{"formula": "Hf₄C₃S", "sg": "Cmmm", "xc": "LDA (VWN)", "calculated band gap [eV]": 0.00}